Calculated properties

formula  functional  remark  result
the reaction cyclo[CH(O)CH2CH2CHCHCH2CH2CH]* → cyclo[C(O)CH2CH2CHCHCH2CH2CH]* + H* on Cu(111)  harmonic transition-state theory on rev-vdW-DF2  this method missed its lab check on barriers  log10(k$_{f}$/s⁻¹) at 200 °C 7.3; log10(k$_{f}$/s⁻¹) at 300 °C 8.3; log10(k$_{f}$/s⁻¹) at 400 °C 9.0; log10 k$_{b}$ (s⁻¹ per site, unit coverages) at 300 °C 4.1
splitting of CCH$_{2}$CH$_{2}$CCCHCHC* into co-products CCH$_{2}$CH$_{2}$C* and CCHCHC* on the (111) face of iridium  harmonic transition-state theory on r2SCAN+rVV10//rev-vdW-DF2  the same calculation in rev-vdW-DF2 missed its lab check on barriers  log10(k$_{f}$/s⁻¹) at 200 °C -3.2; log10(k$_{f}$/s⁻¹) at 300 °C -0.3; log10(k$_{f}$/s⁻¹) at 400 °C 1.7; log10 k$_{b}$ (s⁻¹ per site, unit coverages) at 300 °C -5.3
reaction Ti(N(CH3)2)2NCl* → Ti(N(CH3)2)2Cl* + N* on N/Ti-terminated TiN(100)  harmonic transition-state theory on r2SCAN+rVV10//rev-vdW-DF2  the same calculation in rev-vdW-DF2 missed its lab check on barriers  log10(k$_{f}$/s⁻¹) at 200 °C -20.4; log10(k$_{f}$/s⁻¹) at 300 °C -14.5; log10(k$_{f}$/s⁻¹) at 400 °C -10.3; log10 k$_{b}$ (s⁻¹ per site, unit coverages) at 300 °C 11.0
dissociation of adsorbed SiH$_{2}$OH into adsorbed SiH$_{2}$ and OH on Si-terminated hexagonal MoSi$_{2}$(10$\bar{1}$1)  harmonic transition-state theory on RPBE//rev-vdW-DF2  the surface itself rearranges  log10(k$_{f}$/s⁻¹) at 200 °C 12.9; log10(k$_{f}$/s⁻¹) at 300 °C 13.0; log10(k$_{f}$/s⁻¹) at 400 °C 13.1
fragmentation of surface-bound Mo(NH$_{3}$)Cl$_{4}$ into surface-bound MoCl$_{4}$ and NH$_{3}$ on the (001) face of beta-Mo$_{2}$N terminated by molybdenum and nitrogen  harmonic transition-state theory on RPBE//rev-vdW-DF2  only an estimate, as no saddle converged  log10(k$_{f}$/s⁻¹) at 200 °C 6.6; log10(k$_{f}$/s⁻¹) at 300 °C 8.1; log10(k$_{f}$/s⁻¹) at 400 °C 9.1
the reaction CH3O* → HCHO* + H* on Ni/Si-terminated NiSi(111)  harmonic transition-state theory on RPBE//rev-vdW-DF2  -  log10(k$_{f}$/s⁻¹) at 200 °C -4.3; log10(k$_{f}$/s⁻¹) at 300 °C -1.4; log10(k$_{f}$/s⁻¹) at 400 °C 0.6; log10 k$_{b}$ (s⁻¹ per site, unit coverages) at 300 °C -1.1
the reaction CH2NH2* → CH2* + NH2* on Ru(0001)  harmonic transition-state theory on r2SCAN+rVV10//rev-vdW-DF2  the same calculation in rev-vdW-DF2 missed its lab check on barriers  log10(k$_{f}$/s⁻¹) at 200 °C 3.1; log10(k$_{f}$/s⁻¹) at 300 °C 5.1; log10(k$_{f}$/s⁻¹) at 400 °C 6.5; log10 k$_{b}$ (s⁻¹ per site, unit coverages) at 300 °C -0.7
surface reaction OH(ads) → H(ads) + O(ads) on Al-terminated Al$_{3}$Ta(110)  harmonic transition-state theory on RPBE//rev-vdW-DF2  -  log10(k$_{f}$/s⁻¹) at 200 °C 3.7; log10(k$_{f}$/s⁻¹) at 300 °C 5.3; log10(k$_{f}$/s⁻¹) at 400 °C 6.4